Calculated properties

Formula & Space group & System & Theory & Result \\
\hline
La₈Ag₂Al & C2/m & - & BLYP & electronic density of states near the Fermi level (within about 0.4 eV) 1.184 states/eV per atom \\
Ca₃N & P6₃/mcm & neutral vacant nitrogen site (Va_{N}), 24-site supercell & r²SCAN & electronic density of states near the Fermi level (within about 0.4 eV) 0.598 states/eV per atom \\
ordered Hf₀.₅Zr₀.₅Ta₂ & F4̄3m & - & GGA-PBEsol & electronic density of states near the Fermi level (within about 0.4 eV) 1.747 states/eV per atom \\
WNi₁₂Zn₃ & P4/mmm & - & HSE & electronic density of states near the Fermi level (within about 0.4 eV) 0.300 states/eV per atom; near-EF spin polarization -23.57 %; largest atomic spin magnetic moment 0.655 μB \\